DFT results

Crystal, Case, Functional, Remark, Result
decomposition of adsorbed RuCl2(CO)3 to adsorbed RuCl2(CO)2 and adsorbed CO on Ru(0001) with 11.8 preadsorbed Si atoms per nm², 1.02 nm² cell, rev-vdW-DF2, "this method missed its lab check on clean surfaces' barriers; the layer has a lower arrangement that the search missed; the barrier may be too high, as the path starts above the reactants' lowest state; the surface itself rearranges; the layer rearranges into a lower form than its reference", "apparent activation barrier, referenced to the gas-phase reactant -2.42 eV; TS energy shift, covered minus clean surface, gas-referenced 2.22 eV"
the reaction HCOOH* → HCO* + OH* on Mo(110) precovered with 2.7 CH2CHCH2 per nm², 1.12 nm² cell, RPBE//rev-vdW-DF2, any barrier to entering the layer is left out, "apparent activation barrier, referenced to the gas-phase reactant 0.04 eV"
"bond-breaking step RhCl3* → RhCl2* + Cl* on silicon-precovered rhodium (111), 9.9 Si nm⁻²", 1.01 nm² cell, optB88-vdW//rev-vdW-DF2, the same calculation in rev-vdW-DF2 missed its lab check on clean surfaces' barriers, "apparent activation barrier, referenced to the gas-phase reactant -6.20 eV"
reaction Ir(MeCp)(chd)* → Ir(cyclo[CH2CHCHCHCHCH])(MeCp)* + H* on Ir(211) precovered with 1.6 (MeCp) per nm², "1.82 nm² cell, chd: 1,3-cyclohexadiene", RPBE//rev-vdW-DF2, -, "apparent activation barrier, referenced to the gas-phase reactant 2.27 eV"
the reaction H2* → 2 H* on Si-terminated TaSi2(10-12) precovered with 9.2 Cl per nm², 1.53 nm² cell, optB88-vdW//rev-vdW-DF2, "the same calculation in rev-vdW-DF2 missed its lab check on clean surfaces' barriers; the layer has a lower arrangement that the search missed; the surface itself rearranges; counts from the reactant's rearranged layer; the top may be too high, as its layer is in a higher form than the reactant's; may include a further rebuilding of the surface; the layer is metastable; getting through the layer probably has a higher barrier", "apparent activation barrier, referenced to the gas-phase reactant 0.50 eV"
reaction Mo((CH3)3CN)2(N(CH3)2)2* → Mo((CH3)3CN)2(N(CH3)2)* + N(CH3)2* on Si-terminated tetragonal MoSi2(112) precovered with 4.8 CH3 per nm², 1.65 nm² cell, RPBE//rev-vdW-DF2, "the surface itself rearranges; the layer rearranges into a higher form than its reference, and a lower one may exist", "apparent activation barrier, referenced to the gas-phase reactant 5.61 eV"